First-principles data

Formula; Symmetry; Functional; States at the Fermi level [per eV per atom]
Cr₆CN; P1̄; r2SCAN; 0.26
Zn₂Pd₃Zr₃; P6₃/mcm; r2SCAN; 0.85
AlPtRhHf; I4̄m2; r2SCAN; 0.16
YCo2GeB; I4mm; r2SCAN; 0.47
Au₅MgBaSi₂; P4/mmm; r2SCAN; 0.32
Al₆ZnCa₂; C2/m; r2SCAN; 0.33
ZnAg₃Ca₂; Cm; r2SCAN; 0.44
Sn₂Pd₄MgLi; R3̄m; r2SCAN; 0.35